{"formula": "second transition state in the aqueous oxidation of the Si-Sb bond of SiF3-SbH2 (a cluster model of antimony-doped silicon) by peracetic acid", "case": "3 further explicit waters, etchant at 1 mol/L, multistep oxidation; at this point: Si-O forms, Sb-O forms, Si-Sb breaks, O-O breaks and H transfer", "xc": "B3LYP-D4/C-PCM", "Si–Sb_LG distance (LG: leaving group) [Å]": 2.691, "imag. freq. (abs. value) [cm^-1]": 434, "d(Si–O) of the forming bond [Å]": 2.812, "entering group–reaction centre–leaving group angle [deg]": 110}
{"formula": "third transition state in the aqueous oxidation of the Si-Sb bond of SiH2(OH)-SbH2 (a cluster model of antimony-doped silicon) by H2O2 with F⁻", "case": "3 further explicit waters, etchant at 1 mol/L, its parts already together, multistep oxidation; at this point: Sb-O forms, O-O breaks and 3 H transfers", "xc": "B3LYP-D4/C-PCM", "Si–Sb_LG distance (LG: leaving group) [Å]": 3.762, "imag. freq. (abs. value) [cm^-1]": 595}
{"formula": "first intermediate in the aqueous oxidation of the Si-Sb bond of SiH2(OH)-SbH2 (a cluster model of antimony-doped silicon) by H2O2 with NH3", "case": "3 further explicit waters, etchant at 1 mol/L, its parts already together, multistep oxidation; at this point: adduct", "xc": "B3LYP-D4/C-PCM", "Si–Sb_LG distance (LG: leaving group) [Å]": 2.841}